DFT results

* Cs3KAg2Sb2 [Pm, #6]: r2SCAN+rVV10 elastic constant (C44) 13.8 GPa, elastic constant (C55) 9.7 GPa, elastic constant (C66) 6.3 GPa, elastic constant (C15) -4.0 GPa, elastic constant (C25) 4.3 GPa, elastic constant (C35) 1.0 GPa
* La3Zn2Al9 [Immm, #71]: DFT-r2SCAN elastic constant (C44) 61.2 GPa, elastic constant (C55) 60.3 GPa, elastic constant (C66) 67.9 GPa